Crystal; Functional; Remark; ε(0/−) − Ev [eV]; Ec − ε(0/−) [eV]; ε(0/-1) vs. vacuum [eV]; ε(−/2−) − Ev [eV]; Ec − ε(−/2−) [eV]; ε(-1/-2) vs. vacuum [eV]
Hf substituting for W next to O substituting for Se in free-standing single-layer 2H-WSe2; dielectric-dependent range-separated hybrid r2SCAN; such values missed their lab check; 0.98; 1.59; -4.78; 1.96; 0.61; -3.80